* Fe2PtCoNi4 (P4/mmm, #123): LDA formation energy from the elements -0.07 eV/atom
* BaSrScHfO6 (F-43m): PBEsol compression modulus 144 GPa
* Ta2VWN4 (P3m1, #156), under biaxial strain of -2.4% in the (0001) plane: MVS density of states N(E) averaged over approximately E_F ± 0.2 eV 0.220 states/eV per atom
* BaLi4Bi2 (R-3m, #166): SCAN+rVV10 mean atomic volume 25.5 Å³/atom
* PtNi3S6 (R-3), R-3 order with 50% unlike pairs: PET-OMat-S (machine-learned potential) formation energy from the elements -0.28 eV/atom
* C4H4GaI3N2 (P-1, #2), under biaxial strain of +1.6% in the (001) plane: HSE12s+SOC calculated smallest valence-to-conduction band gap at the same k-point 3.212 eV
* Pt2Cu7 (P-31m, #162): SevenNet-l3i5 (machine-learned potential) mean atomic volume 12.8 Å³/atom
* LaFe2BiO6 (R-3): r2SCAN (remark: not the ground state) calculated density 6.157 g/cm³, mean nearest-neighbour distance 2.021 Å, a 5.591 Å, length of lattice vector c 16.60 Å, mean distance d_avg of the 3 nearest atoms from the Fe site 1.930 Å